{"compound": "SnCdSeTe", "space_group": "R3m", "system": "Sn_Te^{×}, 28-atom supercell, referenced to the pure elements", "method": "PET-OMAD-S (machine-learned potential)", "defect formation energy [eV]": 1.32}
{"compound": "Ga7P4As2Sb", "space_group": "P1", "system": "V_Ga^{×} (next to 1 As, 1 P and 2 Sb), 28-atom supercell, referenced to the pure elements", "method": "PBEsol", "defect formation energy [eV]": 2.28}
{"compound": "Hf3ZrO8", "space_group": "P2/m", "system": "V_Hf^{×} (site 1 of 2), 24-atom supercell, referenced to the pure elements", "method": "TPSS", "remark": "doubtful: it includes the strain energy of another functional's geometry", "defect formation energy [eV]": 17.32}
{"compound": "Ni", "space_group": "R-3m", "system": "neutral H interstitial, under +1.6% of biaxial strain in the (111) plane, 27-atom cell, from the pure elements", "method": "PET-OMat-S (machine-learned potential)", "defect formation energy [eV]": 0.01}
{"compound": "In2Ga3As3Sb2", "space_group": "Cm", "system": "Ga_Sb^{×} (next to 3 Ga and 1 In), 30-atom supercell, referenced to the pure elements", "method": "LAK", "remark": "doubtful: it includes the strain energy of another functional's geometry", "defect formation energy [eV]": 1.20}
{"compound": "ZrTa3C4", "space_group": "P21/m", "system": "V_Ta^{×} (site 2 of 3), 32-atom supercell, referenced to the pure elements", "method": "PBE", "defect formation energy [eV]": 4.79}
{"compound": "TiNbC", "space_group": "P3m1", "system": "N_i^{×}, 27-atom supercell, referenced to the pure elements", "method": "PET-OMat-S (machine-learned potential)", "defect formation energy [eV]": -3.08}
{"compound": "Pt7PdGeSi7", "space_group": "Pm", "system": "V_Pt^{×} (site 5 of 7), 32-atom supercell, referenced to the pure elements", "method": "r²SCAN", "remark": "doubtful: it includes the strain energy of another functional's geometry", "defect formation energy [eV]": 1.64}
{"compound": "NaCuSe", "space_group": "P4/nmm", "system": "V_Se^{×}, 24-atom supercell, referenced to the pure elements", "method": "r²SCAN", "remark": "doubtful: it includes the strain energy of another functional's geometry", "defect formation energy [eV]": 2.88}
{"compound": "Cu6Hg3As4S12", "space_group": "R3", "system": "neutral Hg-on-As antisite (site 2 of 2), 25-atom cell, from the pure elements", "method": "PET-MAD-S 1.6 (machine-learned potential)", "defect formation energy [eV]": 0.62}
{"compound": "Zr2TaC", "space_group": "P63/mmc", "system": "V_C^{×}, 32-atom supercell, referenced to the pure elements", "method": "PBEsol", "defect formation energy [eV]": 2.02}
{"compound": "silver chromium disulfide", "space_group": "R3m", "system": "V_Ag^{×}, 28-atom supercell, referenced to the pure elements", "method": "PET-OMat-S (machine-learned potential)", "defect formation energy [eV]": 0.00}